{"compound": "RbPaO3", "space_group": "Pm-3m", "method": "r2SCAN", "mean specific surface energy of the Wulff polyhedron [J/m2]": 1.03, "flatness of the Wulff polyhedron": 1, "particle elongation (Gibbs–Wulff construction)": 1, "sphericity of the equilibrium crystal shape": 0.95, "energy of formation for a particle 5 nanometres in size [eV per atom]": -3.220}
{"compound": "O12 W3 Y2", "space_group": "P213, no. 198", "system": "(201) facet", "method": "r2SCAN", "ionisation energy [eV]": 7.65}